DFT results

According to r2SCAN on r2SCAN+rVV10 geometries, a surface Ir atom (bonded to 9 Ir, and to S of the adsorbate; 1.1 Å below the adsorbate-free surface's top heavy atom) beside intact adsorbed MeSH on 0.25 ML O(fcc)/Ir(111)-(2×2) (θ = 0.98 nm⁻²) has a Q_Bader of Ir (ground state) of 0.00 e and an Ir Bader charge (core-hole state, incl. hole charge) of -0.15 e.